Computed values

Sn in Si(001) in the presence of Cl (Δμ = −0.05 eV) was studied in r2SCAN, where its surface energy equals 0.427 J/m², its distance to a phase boundary equals 0.95 eV and its segregation energy equals -0.110 eV.
Within r2SCAN, bismuth in the (001) face of germanium at +2 percent strain with the arsenic chemical potential set to Δμ = −0.32 eV is found to have a surface energy of 0.753 J/m², a clearing potential of -0.615 eV, a distance to a phase boundary of 0.29 eV and a segregation energy of -1.87 eV.